| compound | symmetry | system | method | remark | result |
|---|---|---|---|---|---|
| aluminum nitride AlN | - | Sc_Al-Zr_Al associate, charge -1, spin 1, about Cs symmetry, nucleus: N with 3 Al at 1.87 to 1.89 Å, 1 Sc at 2.13 Å and 1 Zr at 2.71 Å, 2.71 Å from the atom with the most spin | hybrid DFT (HSE06) | - | net p spin on the atom (in its PAW sphere) 0.002 electrons |
| a-InGaZnO (In:Ga:Zn = 1:4:1) | - | O atom (neighbours Ga at 1.88 Å (which has 4 O), Ga at 1.93 Å (4 O), In at 2.31 Å (6 O); 2.22 Å from the defect) at an O vacancy (charge +2; the missing O was bonded to 1 Ga and 2 Zn; nearest metals Ga at 2.2 Å, Zn at 2.4 Å, Zn at 2.6 Å, Ga at 3.2 Å and Ga at 3.5 Å) | r2SCAN with a full core hole | such values missed their lab check; a learned potential made the glass; includes a lasting rearrangement of the glass | shift of the onset of the O K-edge absorption (relative to the same atom without the defect) -0.26 eV; shift of the centroid of the O K-edge absorption (relative to the same atom without the defect) 0.22 eV |
| reaction MoH2Cp2* + H* → MoHCp2* + H2* on Mo(110) | - | - | harmonic transition-state theory on RPBE//rev-vdW-DF2 | an adsorbate's ring lies on the surface, and has nearly left its metal; the barrier may be far too high, as the path may not begin at the reactant's lowest pose; probably too high; only an estimate, as no saddle converged | log10 of the forward rate constant in s⁻¹ (200 °C, per site at unit coverages) -13.8; log10 of the forward rate constant in s⁻¹ (300 °C, per site at unit coverages) -8.5; log10 of the forward rate constant in s⁻¹ (400 °C, per site at unit coverages) -4.8; log10 of the backward rate constant in s⁻¹ (300 °C, per site at unit coverages) -2.9 |
| O-deficient monoclinic HfO2 (P21/c) with 1.56% of O sites vacant and uncompensated | - | clamped to the polar phase's (001) plane at 0% biaxial strain, in its own lowest orientation, Hf32O63 cell | DFT (r2SCAN) | not checked against measurements | energy relative to the polar Pca21 film -48.3 meV per formula unit |
| the aqueous cleavage of the Si-O bond of Si(OH)3-OGe(OH)3 (a cluster model of SiGe's oxide) by HO2⁻ (keeping its O-O bond) | - | 3 further explicit waters, etchant at 1 mol/L, associative path | r2SCAN-D4/SMD//B3LYP-D4 | this method missed its lab check | Gibbs energy of the reactant complex relative to the separated reactants (25 °C) -29.8 kJ/mol; Gibbs energy of the first transition state relative to the separated reactants (Si-O forms, 25 °C) 8.4 kJ/mol; Gibbs energy of the intermediate relative to the separated reactants (adduct, 25 °C) -6.0 kJ/mol; Gibbs energy of the second transition state relative to the separated reactants (Si-O breaks, 25 °C) 25.2 kJ/mol; Gibbs energy of the product complex relative to the separated reactants (25 °C) -18.1 kJ/mol |
| amorphous indium-zinc oxide (2:1 In:Zn) | - | In atom (bonded to 4 O; 3.04 Å from the defect) at an O vacancy (charge +2; the missing O was bonded to 3 In and 1 Zn; nearest metals In at 2.3 Å, Zn at 2.4 Å, In at 2.7 Å, In at 2.8 Å and In at 3.0 Å) | HSE06 on r2SCAN geometries | such values missed their lab check, which had only other elements; a learned potential made the glass; includes a lasting rearrangement of the glass | quadrupole coupling C_Q of ¹¹⁵In -301 MHz |
| aluminum arsenide AlAs | F-43m, no. 216 | Si on Al's site at the As core of the 90° Shockley partial, Burgers vector 1/6⟨112⟩, line along ⟨110⟩, glide plane (111), core structure: glide set, with the double-period reconstruction, one defect per 16.1 Å of line | dielectric-dependent r2SCAN hybrid on r2SCAN geometries | the same calculation in r2SCAN missed its lab check in Si; only the best place tried, as it's hardly bound or is repelled; includes the potential of a charged line, which depends on the cell | binding energy to the dislocation (positive if they attract, charge +1) 0.01 eV |
| zinc-blende SiC | - | P_Si-V_C associate, 3C polytype, charge +2, spin 1/2, about C3v symmetry, nucleus: C with 1 P at 1.82 Å and 3 Si at 1.91 Å, 1.82 Å from the atom with the most spin, mean of 3 alike | hybrid DFT (HSE06) | - | isotropic ¹³C hyperfine coupling a 15.9 MHz; axial ¹³C hyperfine coupling b (A∥ = a + 2b) 5.56 MHz; net spin on the atom (in its Voronoi cell) 0.051 electrons; net s spin on the atom (in its PAW sphere) 0.003 electrons; net p spin on the atom (in its PAW sphere) 0.026 electrons |